1. Cu₃KS₂ in C2/m, element: Cu, temperature: 600, vacancies: 0: PET-MAD corrected by r2SCAN, by classical dynamics (remark: an upper limit) base-10 logarithm of the copper ion conductivity (or its upper limit) in the pristine crystal at 600 K from molecular dynamics using a DFT-corrected interatomic potential -3.20 S/cm